Simulation summary

When the Ia-3 phase of In₂O₃ with manganese incorporated at 3.12% of its indium sites (9.5×10²⁰ dopants per cm³) (charge-neutral periodic doping, site bonded to 6 oxygen atoms, cell fixed to the undoped r2SCAN lattice, dopant site symmetry 2, no spin-orbit interaction) is calculated with DFT (r2SCAN) (remark: not checked against measurements; another form is close in energy, and other methods may prefer it), the band centre of the minority-spin Mn d states in the conduction band above the VBM is 4.45 eV, the minimum energy of the minority-spin Mn d band within the conduction band, measured from the valence-band edge is 3.98 eV, the upper edge of the minority-spin manganese d level in the conduction band above the valence-band maximum is 5.14 eV, the occupancy of the minority-spin Mn d level in the conduction band is 0.0 % and the Mn weight of the minority-spin Mn d level in the CB is 70 %.